Relaxed structures from a DFT study of B at the coincidence interface of Cu(111) with Si-terminated 3C-SiC(111)

They can include metastable forms and reference structures, such as a clean host or a free molecule. Learned potentials proposed many of the starting structures, and made any amorphous part.

A slab (BC36Cu91Si36, net moment 6.5 μB), relaxed in r2SCAN with the first 31 atoms held:
164
Lattice="8.8487 2.1895 0 -6.3205 6.5684 0 0 0 35.41" pbc="T T F"
Si -2.102 2.193 14.074
Si 0.854 2.906 14.081
Si 3.801 3.646 14.077
Si -4.214 4.379 14.081
Si -1.255 5.105 14.096
Si 1.691 5.828 14.074
Si -6.311 6.565 14.053
Si -3.354 7.295 14.074
Si -0.404 8.031 14.081
C 4.23 1.941 14.643
C 2.111 4.127 14.643
C 5.064 4.869 14.643
C 1.278 1.195 14.693
C 7.186 2.686 14.693
C -0.829 3.401 14.708
C -2.944 5.589 14.708
C 0.008 6.327 14.708
C 2.941 7.057 14.693
Cu -1.25 2.238 16.516
Cu -0.014 4.308 16.505
Cu -2.566 4.429 16.505
Cu -3.741 6.535 16.516
Cu 1.226 6.544 16.516
Cu -6.311 6.565 16.517
Cu -1.185 6.579 16.505
Cu 1.317 2.078 16.568
Cu 3.895 2.175 16.596
Cu 6.401 2.278 16.568
Cu 2.481 4.3 16.596
Cu 5.029 4.463 16.596
Cu 3.686 6.581 16.568
Si -2.099 2.188 6.505
Si 0.851 2.918 6.506
Si 3.801 3.645 6.503
Si -4.202 4.375 6.506
Si -1.255 5.105 6.501
Si 1.694 5.833 6.505
Si -6.311 6.565 6.502
Si -3.36 7.295 6.505
Si -0.414 8.023 6.505
C 1.273 1.213 7.109
C 4.223 1.943 7.118
C 7.172 2.672 7.109
C -0.834 3.403 7.114
C 2.116 4.132 7.118
C 5.065 4.862 7.118
C -2.939 5.592 7.114
C 0.009 6.321 7.114
C 2.959 7.051 7.109
Si 1.274 1.213 9.018
Si 4.224 1.943 9.024
Si 7.172 2.673 9.018
Si -0.835 3.403 9.023
Si 2.116 4.131 9.024
Si 5.065 4.863 9.024
Si -2.939 5.592 9.023
Si 0.009 6.32 9.023
Si 2.959 7.051 9.018
C -0.412 1.699 9.636
C 2.537 2.427 9.643
C 5.489 3.159 9.643
C -2.519 3.891 9.647
C 0.429 4.618 9.647
C 3.379 5.35 9.643
C -4.626 6.078 9.636
C -1.675 6.807 9.647
C 1.274 7.538 9.636
Si -0.412 1.7 11.538
Si 2.538 2.427 11.547
Si 5.488 3.161 11.547
Si 3.378 5.349 11.547
Si -4.625 6.078 11.538
Si 1.272 7.538 11.538
Si -2.521 3.892 11.553
Si 0.429 4.616 11.553
Si -1.673 6.808 11.553
C -2.092 2.188 12.164
C 0.85 2.909 12.166
C 3.801 3.646 12.157
C -4.209 4.381 12.166
C -1.255 5.105 12.182
C 1.69 5.839 12.164
C -6.311 6.565 12.155
C -3.363 7.289 12.164
C -0.405 8.026 12.166
Cu -0.009 1.449 18.61
Cu 2.554 1.457 18.621
Cu 5.098 1.454 18.615
Cu -1.28 3.648 18.584
Cu 1.258 3.617 18.614
Cu 3.802 3.644 18.632
Cu 6.317 3.657 18.62
Cu 0.019 5.812 18.586
Cu 2.532 5.816 18.622
Cu -5.044 5.852 18.611
Cu -2.507 5.853 18.588
Cu 5.049 5.863 18.613
Cu 1.287 8.008 18.611
Cu 1.268 0.724 20.677
Cu -2.527 2.914 20.67
Cu -0.004 2.905 20.666
Cu 2.534 2.909 20.693
Cu 5.067 2.906 20.695
Cu 7.59 2.901 20.676
Cu -3.788 5.113 20.675
Cu -1.257 5.099 20.653
Cu 1.273 5.092 20.676
Cu 3.802 5.103 20.695
Cu -2.514 7.292 20.676
Cu 0.02 7.28 20.674
Cu 2.541 7.287 20.683
Cu -1.267 2.167 22.721
Cu 1.262 2.175 22.739
Cu 6.327 2.165 22.747
Cu -2.531 4.371 22.718
Cu 0.005 4.361 22.723
Cu 5.064 4.366 22.749
Cu 1.277 6.547 22.745
Cu -3.795 6.564 22.737
Cu -1.257 6.552 22.728
Cu 2.532 8.737 22.742
Cu 3.797 2.173 22.753
Cu 2.537 4.365 22.753
Cu 3.795 6.555 22.759
Cu -1.273 3.625 24.747
Cu 0 1.435 24.79
Cu 5.063 1.437 24.817
Cu 2.527 1.452 24.82
Cu 1.274 3.638 24.806
Cu 3.804 3.636 24.82
Cu 6.328 3.627 24.812
Cu -5.061 5.825 24.819
Cu -2.542 5.836 24.778
Cu 0.011 5.82 24.79
Cu 5.057 5.828 24.816
Cu 1.269 8.005 24.814
Cu 2.518 5.811 24.85
Cu -0.006 2.884 26.8
Cu -1.297 5.092 26.76
Cu 1.271 0.734 26.877
Cu -2.532 2.896 26.86
Cu 2.552 2.909 26.881
Cu 5.073 2.895 26.876
Cu 7.595 2.89 26.874
Cu -3.802 5.106 26.868
Cu 3.786 5.091 26.889
Cu -2.506 7.272 26.879
Cu 0.022 7.27 26.869
Cu 2.526 7.264 26.884
Cu 1.196 5.045 26.992
B -0.597 4.076 28.379
Cu 0.038 0.015 28.913
Cu 3.833 2.131 28.912
Cu 6.347 2.14 28.911
Cu -1.246 2.178 28.941
Cu 1.253 2.289 28.915
Cu 5.089 4.335 28.922
Cu -2.553 4.353 28.94
Cu -1.146 6.388 28.894
Cu -3.774 6.579 28.907
Cu 3.832 6.567 28.925
Cu 2.639 4.372 28.977
Cu 1.356 6.592 28.982
Cu 0.413 4.535 29.925

A slab (BC36Cu91Si36, net moment 6.5 μB), relaxed in r2SCAN with the first 31 atoms held:
164
Lattice="8.8487 2.1895 0 -6.3205 6.5684 0 0 0 35.41" pbc="T T F"
Si -2.102 2.193 14.074
Si 0.854 2.906 14.081
Si 3.801 3.646 14.077
Si -4.214 4.379 14.081
Si -1.255 5.105 14.096
Si 1.691 5.828 14.074
Si -6.311 6.565 14.053
Si -3.354 7.295 14.074
Si -0.404 8.031 14.081
C 4.23 1.941 14.643
C 2.111 4.127 14.643
C 5.064 4.869 14.643
C 1.278 1.195 14.693
C 7.186 2.686 14.693
C -0.829 3.401 14.708
C -2.944 5.589 14.708
C 0.008 6.327 14.708
C 2.941 7.057 14.693
Cu -1.25 2.238 16.516
Cu -0.014 4.308 16.505
Cu -2.566 4.429 16.505
Cu -3.741 6.535 16.516
Cu 1.226 6.544 16.516
Cu -6.311 6.565 16.517
Cu -1.185 6.579 16.505
Cu 1.317 2.078 16.568
Cu 3.895 2.175 16.596
Cu 6.401 2.278 16.568
Cu 2.481 4.3 16.596
Cu 5.029 4.463 16.596
Cu 3.686 6.581 16.568
Si -2.099 2.188 6.506
Si 0.851 2.918 6.506
Si 3.801 3.646 6.503
Si -4.203 4.375 6.505
Si -1.255 5.106 6.501
Si 1.693 5.833 6.505
Si -6.312 6.565 6.502
Si -3.36 7.295 6.505
Si -0.414 8.023 6.505
C 1.273 1.213 7.109
C 4.223 1.943 7.118
C 7.172 2.673 7.109
C -0.834 3.403 7.114
C 2.116 4.132 7.118
C 5.065 4.863 7.118
C -2.94 5.592 7.114
C 0.009 6.321 7.114
C 2.959 7.051 7.11
Si 1.274 1.213 9.018
Si 4.223 1.943 9.024
Si 7.171 2.673 9.018
Si -0.835 3.403 9.023
Si 2.115 4.132 9.024
Si 5.065 4.863 9.024
Si -2.939 5.593 9.023
Si 0.009 6.321 9.023
Si 2.959 7.051 9.018
C -0.412 1.699 9.636
C 2.536 2.427 9.643
C 5.489 3.16 9.643
C -2.519 3.891 9.647
C 0.429 4.618 9.647
C 3.378 5.35 9.643
C -4.627 6.079 9.636
C -1.675 6.808 9.647
C 1.274 7.539 9.636
Si -0.412 1.7 11.539
Si 2.538 2.428 11.547
Si 5.488 3.161 11.547
Si 3.378 5.349 11.547
Si -4.625 6.078 11.538
Si 1.272 7.538 11.538
Si -2.521 3.892 11.553
Si 0.429 4.616 11.553
Si -1.673 6.808 11.553
C -2.092 2.188 12.164
C 0.85 2.909 12.166
C 3.801 3.646 12.157
C -4.21 4.381 12.166
C -1.255 5.105 12.182
C 1.69 5.839 12.164
C -6.311 6.565 12.154
C -3.363 7.289 12.164
C -0.405 8.026 12.166
Cu -0.007 1.448 18.612
Cu 2.553 1.457 18.62
Cu 5.096 1.452 18.61
Cu -1.279 3.645 18.586
Cu 1.254 3.616 18.611
Cu 3.799 3.644 18.63
Cu 6.32 3.658 18.621
Cu 0.017 5.81 18.584
Cu 2.53 5.816 18.621
Cu -5.043 5.851 18.615
Cu -2.507 5.851 18.586
Cu 5.051 5.862 18.617
Cu 1.288 8.01 18.612
Cu 1.272 0.723 20.686
Cu -2.523 2.913 20.679
Cu -0.003 2.901 20.672
Cu 2.525 2.909 20.689
Cu 5.066 2.907 20.683
Cu 7.595 2.905 20.682
Cu -3.784 5.109 20.681
Cu -1.259 5.094 20.655
Cu 1.267 5.09 20.67
Cu 3.799 5.102 20.692
Cu -2.517 7.289 20.669
Cu 0.016 7.279 20.664
Cu 2.541 7.287 20.684
Cu -1.26 2.167 22.746
Cu 3.786 2.178 22.727
Cu 6.33 2.168 22.727
Cu -2.524 4.361 22.742
Cu -0.001 4.352 22.728
Cu 2.522 4.369 22.743
Cu 5.06 4.363 22.739
Cu -1.261 6.544 22.715
Cu 1.27 6.547 22.731
Cu -3.783 6.557 22.749
Cu 1.257 2.171 22.76
Cu 3.798 6.555 22.754
Cu 2.54 8.741 22.752
Cu 5.044 1.438 24.748
Cu -0.016 1.429 24.848
Cu 2.524 1.45 24.82
Cu -1.263 3.623 24.807
Cu 1.259 3.631 24.82
Cu 3.782 3.642 24.796
Cu 6.325 3.625 24.799
Cu -5.044 5.827 24.822
Cu -2.519 5.82 24.811
Cu 0.002 5.801 24.773
Cu 2.528 5.829 24.821
Cu 5.061 5.819 24.817
Cu 1.276 8.011 24.794
Cu 5.037 2.894 26.804
Cu -0.017 7.242 26.755
Cu 1.248 0.718 26.891
Cu -2.512 2.889 26.868
Cu -0.002 2.886 26.879
Cu 2.525 2.918 26.879
Cu -3.781 5.092 26.876
Cu -1.258 5.069 26.866
Cu 1.271 5.112 26.878
Cu 3.814 5.089 26.884
Cu -2.54 7.279 26.862
Cu 2.546 7.293 26.878
Cu 7.513 2.849 26.984
B 5.78 1.773 28.38
Cu 1.312 2.211 28.926
Cu 3.814 2.179 28.946
Cu -2.532 4.343 28.913
Cu 5.138 4.283 28.913
Cu 0.034 4.41 28.911
Cu 2.539 4.412 28.911
Cu -3.789 6.547 28.923
Cu -1.299 6.518 28.941
Cu 3.792 6.546 28.912
Cu 1.18 6.743 28.893
Cu 0.073 0.035 28.985
Cu -1.182 2.251 28.968
Cu 6.661 2.456 29.923
